r²SCAN gives a Zn atom (bonded to 4 O; 3.82 Å from the defect) at interstitial H (charge -1; as a hydroxyl; nearest metals Zn at 2.3 Å, Zn at 2.5 Å, Ga at 2.6 Å, Zn at 2.6 Å and Ga at 2.7 Å) in non-crystalline InGaZnO₄ (remark: such values missed their lab check; a learned potential made the glass; metals trap two of the electrons, and in HSE06 such forms are almost never as stable as charge +1) a ⁶⁷Zn C_Q of 22.3 MHz and an asymmetry parameter of the nuclear quadrupole interaction of 0.69.